Simulation summary

At the DFT (r2SCAN) level, Rh₄P₄Se₃S (No. 146) shows a calculated E_gap of 1.41 eV.

According to hybrid DFT (HSE06), Ag₃RhSc₄ (No. 123) has a calculated E_gap of 0.00 eV.